* InGaZnO4 (amorphous, low density, 5.53 g/cm³), O atom (of a hydroxyl; neighbours Ga at 1.95 Å (which has 4 O), Ga at 2.17 Å (5 O), Zn at 2.20 Å (5 O); H at 0.976 Å; 0.98 Å from the defect) at interstitial H (charge +1; as a hydroxyl; nearest metals Ga at 2.4 Å, Ga at 2.6 Å, Zn at 2.6 Å, Zn at 2.9 Å and Ga at 3.0 Å): DFT (r2SCAN) (remark: not checked against measurements; a learned potential made the glass; without the cell's charged background, about 0.2 eV higher per unit of positive charge; with the core hole its sign may differ) initial-state O 1s core-level binding energy shift relative to the O average in the defect-free film 1.37 eV, initial-state ΔBE(O 1s) vs. the same atom without the defect 1.73 eV